Computed values

gallium nitride, In substituting for Ga neighboring Zn substituting for Ga (InGa–ZnGa), charge 0, spin 1/2, about Cs symmetry, nucleus: Ga with 4 N at 1.91 to 1.95 Å, 3.8 Å from the atom with the most spin, mean of 2 alike
functional: r²SCAN on HSE06 geometries
remark: the isotropic part lacks core polarization; in a test radical the isotropic part was over 25% off the all-electron value
isotropic ⁶⁹Ga hyperfine coupling a: -31.9 MHz
axial ⁶⁹Ga hyperfine coupling b (A∥ = a + 2b): -0.87 MHz

β-Ga2O3 (space group C2/m), S on O's site next to S on O's site, charge +1, spin 1/2, on the O site with 3 Ga at a mean 1.91 Å and the O site with 3 Ga at a mean 1.91 Å, about Ci symmetry, nucleus: Ga with 3 O at 1.81 to 1.83 Å and 1 S at 2.22 Å, 2.22 Å from the atom with the most spin, mean of 2 alike
functional: PBEsol on HSE06 geometries
remark: this charge is never the stable one; the isotropic part lacks core polarization
isotropic ⁶⁹Ga hyperfine coupling a: -22.7 MHz
axial ⁶⁹Ga hyperfine coupling b (A∥ = a + 2b): -0.91 MHz

gallium arsenide, N substituting for As neighboring O substituting for As (NAs–OAs), charge 0, spin 1/2, about Cs symmetry, nucleus: Ga with 1 N at 2.03 Å and 3 As at 2.48 to 2.50 Å, 3.38 Å from the atom with the most spin
functional: DD-PBE0 on HSE06 geometries
remark: this charge is never the stable one; the isotropic part lacks core polarization
isotropic ⁶⁹Ga hyperfine coupling a: 89.4 MHz
axial ⁶⁹Ga hyperfine coupling b (A∥ = a + 2b): 4.32 MHz